r2SCAN+rVV10, for the best-conducting or the mean polarisation gives KBaCu4As4 [Cmmm] (remark: above a zero of ε1 at 0.64 eV that is too damped to count) a lowest plasmon energy for the most conductive or the average polarisation of 12.18 eV.
r2SCAN, for the best-conducting or the mean polarisation gives Ca2AuIn [Fm-3m] a lowest plasmon energy for the most conductive or the average polarisation of 10.93 eV.
PBEsol, for the best-conducting or the mean polarisation predicts that KTiO2 [R-3m] (wavelength: 633, thickness: 10) has a lowest plasmon energy for the most conductive or the average polarisation of 2.04 eV and a photon energy at which the interband ε_2 reaches 1 for the best-conducting or the mean polarization of 0.64 eV.
r2SCAN, for the best-conducting or the mean polarisation gives HgTaS2 [Pmc2_1] (wavelength: 1425, thickness: 10) a lowest plasmon energy for the most conductive or the average polarisation of 2.08 eV.
r2SCAN, for the best-conducting or the mean polarisation gives LuIr2Ge2 [I4/mmm] (remark: above a zero of ε1 at 2.45 eV that is too damped to count) a lowest plasmon energy for the most conductive or the average polarisation of 16.63 eV.
r2SCAN+rVV10, for the best-conducting or the mean polarisation gives Rb2Au3 [Immm] a lowest plasmon energy for the most conductive or the average polarisation of 6.62 eV.
r2SCAN+rVV10, for the best-conducting or the mean polarisation gives K2Ba2Pt [R3m] a lowest plasmon energy for the most conductive or the average polarisation of 6.00 eV.
r2SCAN+rVV10, for the best-conducting or the mean polarisation gives KSbTe [Cmme] a lowest plasmon energy for the most conductive or the average polarisation of 5.14 eV.
PBEsol, for the best-conducting or the mean polarisation gives MgPd2Sn [Fm-3m] (wavelength: 633, thickness: 10) a lowest plasmon energy for the most conductive or the average polarisation of 2.12 eV.
r2SCAN, for the best-conducting or the mean polarisation predicts that Li3MgPd2Si2 [P-4m2] has a lowest plasmon energy for the most conductive or the average polarisation of 2.61 eV.
r2SCAN+rVV10, for the best-conducting or the mean polarisation gives AgO [C2/m] a lowest plasmon energy for the most conductive or the average polarisation of 3.81 eV.
PBEsol, for the best-conducting or the mean polarisation gives Pb3Zn4S4 [P3m1] (wavelength: 555, thickness: 200) (remark: above a zero of ε1 at 2.74 eV that is too damped to count) a lowest plasmon energy for the most conductive or the average polarisation of 15.11 eV.
PBEsol, for the best-conducting or the mean polarisation gives IrPtP [F-43m] (wavelength: 800, thickness: 10) (remark: above a zero of ε1 at 0.71 eV that is too damped to count) a lowest plasmon energy for the most conductive or the average polarisation of 21.70 eV.
PBEsol, for the best-conducting or the mean polarisation predicts that YSeS [P4/nmm] (wavelength: 633, thickness: 10) has a lowest plasmon energy for the most conductive or the average polarisation of 2.41 eV.
PBEsol, for the best-conducting or the mean polarisation gives YRu2SiC [Cmcm] (wavelength: 633, thickness: 10) (remark: above a zero of ε1 at 1.33 eV that is too damped to count) a lowest plasmon energy for the most conductive or the average polarisation of 18.28 eV.
r2SCAN, for the best-conducting or the mean polarisation predicts that LiPdAl2 [Fm-3m] has a lowest plasmon energy for the most conductive or the average polarisation of 2.00 eV.
r2SCAN+rVV10, for the best-conducting or the mean polarisation predicts that CaGeN [P4/nmm] (wavelength: 550, thickness: 20) has a lowest plasmon energy for the most conductive or the average polarisation of 2.88 eV.
PBEsol, for the best-conducting or the mean polarisation predicts that CaMgSn2 [P4/mmm] (wavelength: 633, thickness: 10) has a lowest plasmon energy for the most conductive or the average polarisation of 12.65 eV.
r2SCAN+rVV10, for the best-conducting or the mean polarisation predicts that KBa2Cu3P3 [P-6m2] has a lowest plasmon energy for the most conductive or the average polarisation of 1.38 eV.
r2SCAN+rVV10, for the best-conducting or the mean polarisation predicts that Sc3HfSe5 [Cm] (remark: above a zero of ε1 at 1.84 eV that is too damped to count) has a lowest plasmon energy for the most conductive or the average polarisation of 19.29 eV.
r2SCAN, for the best-conducting or the mean polarisation predicts that Mg3B2 [P6_3/mmc] has a lowest plasmon energy for the most conductive or the average polarisation of 5.30 eV.
r2SCAN, for the best-conducting or the mean polarisation gives YRu2B2 [Fddd] (remark: above a zero of ε1 at 1.09 eV that is too damped to count) a lowest plasmon energy for the most conductive or the average polarisation of 15.71 eV.
r2SCAN, for the best-conducting or the mean polarisation predicts that SrCu [P63/mmc] has a lowest plasmon energy for the most conductive or the average polarisation of 5.75 eV.
r2SCAN, for the best-conducting or the mean polarisation gives MgCuIn [F-43m] a lowest plasmon energy for the most conductive or the average polarisation of 2.49 eV.